First-principles data

GGA-PBE gives YLuTa2O8 (space group C2) an a-axis length of 6.983 Å, a b lattice parameter of 10.98 Å, a c-axis lattice parameter of 5.072 Å, a calculated density of 8.505 g/cm^3, an average nearest-neighbor distance ⟨d_NN⟩ of 1.972 Å and a conventional unit-cell parameter β of 130.8 degrees.